Simulation summary

When TaNiGa in Cmcm is calculated with PBEsol+DMFT, the maximum PM-phase persistent d-shell moment is 0.050 μ_B, the highest instantaneous on-site magnetic moment of the d electrons is 1.008 μ_B and the mass enhancement factor is 1.130.
When orthorhombic CoMn2Si3 in Cmmm, orthorhombic (uniaxially strained by +4.5% along [100], zero transverse strain) is calculated with PBEsol+DMFT, the maximum PM-phase persistent d-shell moment is 1.629 μ_B and the highest instantaneous on-site magnetic moment of the d electrons is 2.393 μ_B.
When cubic Fe3CrTe4 in P-43m, cubic (biaxial ε_∥ = -2%, (001) plane) is calculated with PBEsol+DMFT, the maximum PM-phase persistent d-shell moment is 2.033 μ_B and the highest instantaneous on-site magnetic moment of the d electrons is 2.590 μ_B.
When triclinic VNbHf2N4 in P-1, triclinic (P-1 configuration, 60% heteroatomic pairs) is calculated with PBEsol+DMFT, the maximum PM-phase persistent d-shell moment is 0.330 μ_B, the highest instantaneous on-site magnetic moment of the d electrons is 1.781 μ_B and the mass enhancement factor is 1.419.
We ran PBEsol+DMFT on tetragonal Fe5CrSi2 in I4/mmm, tetragonal (at the lattice parameters of CrFe5Al2) and found that its maximum PM-phase persistent d-shell moment is 2.047 μ_B and its highest instantaneous on-site magnetic moment of the d electrons is 2.480 μ_B.
When orthorhombic CuAgNiCo in Pmm2, orthorhombic is calculated with PBEsol+DMFT, the maximum PM-phase persistent d-shell moment is 1.373 μ_B, the highest instantaneous on-site magnetic moment of the d electrons is 1.757 μ_B and the mass enhancement factor is 4.154.
When tetragonal GaIr2Fe4Ge in P-4m2, tetragonal is calculated with PBEsol+DMFT, the maximum PM-phase persistent d-shell moment is 2.599 μ_B and the highest instantaneous on-site magnetic moment of the d electrons is 2.800 μ_B.
We ran PBEsol+DMFT on orthorhombic FeV5 in Cmmm, orthorhombic and found that its maximum PM-phase persistent d-shell moment is 0.208 μ_B, its highest instantaneous on-site magnetic moment of the d electrons is 1.888 μ_B and its mass enhancement factor is 1.295.
We ran PBEsol+DMFT on monoclinic VCsAs2O7 in C2, monoclinic (biaxial ε_∥ = +1.5%, (010) plane) and found that its maximum PM-phase persistent d-shell moment is 1.961 μ_B and its highest instantaneous on-site magnetic moment of the d electrons is 2.151 μ_B.
When monoclinic Ir2Fe in P2_1/m, monoclinic is calculated with PBEsol+DMFT, the maximum PM-phase persistent d-shell moment is 1.128 μ_B, the highest instantaneous on-site magnetic moment of the d electrons is 2.137 μ_B and the mass enhancement factor is 1.874.
We ran PBEsol+DMFT on Rb2PdH6 in Fm-3m and found that its maximum PM-phase persistent d-shell moment is 0.020 μ_B and its highest instantaneous on-site magnetic moment of the d electrons is 0.834 μ_B.
We ran PBEsol+DMFT on tetragonal ordered Co2Ge0.5Si0.5 in P4/mmm, tetragonal and found that its maximum PM-phase persistent d-shell moment is 0.332 μ_B, its highest instantaneous on-site magnetic moment of the d electrons is 1.416 μ_B and its mass enhancement factor is 1.637.
When trigonal In2AuPd in P-3m1, trigonal is calculated with PBEsol+DMFT, the maximum PM-phase persistent d-shell moment is 0.000 μ_B, the highest instantaneous on-site magnetic moment of the d electrons is 0.681 μ_B and the mass enhancement factor is 1.004.
We ran PBEsol+DMFT on MnNi2In3 in P4/mmm and found that its maximum PM-phase persistent d-shell moment is 3.439 μ_B and its highest instantaneous on-site magnetic moment of the d electrons is 3.594 μ_B.
When FeNi7B4 in Cmm2 is calculated with PBEsol+DMFT, the maximum PM-phase persistent d-shell moment is 1.126 μ_B, the highest instantaneous on-site magnetic moment of the d electrons is 2.021 μ_B and the mass enhancement factor is 1.833.
We ran PBEsol+DMFT on FePtNi4 in Cmmm (+4.5% biaxial strain in the (100) plane, other dimensions held) and found that its maximum PM-phase persistent d-shell moment is 2.792 μ_B and its highest instantaneous on-site magnetic moment of the d electrons is 2.949 μ_B.
We ran PBEsol+DMFT on hexagonal Nb2MgB6 in P6/mmm, hexagonal and found that its maximum PM-phase persistent d-shell moment is 0.037 μ_B, its highest instantaneous on-site magnetic moment of the d electrons is 1.676 μ_B and its mass enhancement factor is 1.054.
We ran PBEsol+DMFT on BaCo2Ga2 in I4/mmm and found that its maximum PM-phase persistent d-shell moment is 0.188 μ_B, its highest instantaneous on-site magnetic moment of the d electrons is 1.419 μ_B and its mass enhancement factor is 1.361.
We ran PBEsol+DMFT on orthorhombic Ti2CSn in Ama2, orthorhombic and found that its maximum PM-phase persistent d-shell moment is 0.208 μ_B, its highest instantaneous on-site magnetic moment of the d electrons is 1.608 μ_B and its mass enhancement factor is 1.189.
When orthorhombic Sn2CoMg in Cmcm, orthorhombic (at the lattice parameters of MgIrSn2) is calculated with PBEsol+DMFT, the maximum PM-phase persistent d-shell moment is 0.159 μ_B, the highest instantaneous on-site magnetic moment of the d electrons is 1.372 μ_B and the mass enhancement factor is 1.303.
We ran PBEsol+DMFT on orthorhombic Pd5Mn in Cmmm, orthorhombic and found that its maximum PM-phase persistent d-shell moment is 4.094 μ_B and its highest instantaneous on-site magnetic moment of the d electrons is 4.174 μ_B.
When Mn6CoNi3 in P4mm is calculated with PBEsol+DMFT, the maximum PM-phase persistent d-shell moment is 2.243 μ_B and the highest instantaneous on-site magnetic moment of the d electrons is 2.838 μ_B.
When hexagonal Cr4SiN3 in P6_3/mmc, hexagonal (at the lattice parameters of Cr4AlN3) is calculated with PBEsol+DMFT, the maximum PM-phase persistent d-shell moment is 2.855 μ_B and the highest instantaneous on-site magnetic moment of the d electrons is 3.105 μ_B.
When MnPtBi2O8 in Cmmm is calculated with PBEsol+DMFT, the maximum PM-phase persistent d-shell moment is 3.065 μ_B and the highest instantaneous on-site magnetic moment of the d electrons is 3.268 μ_B.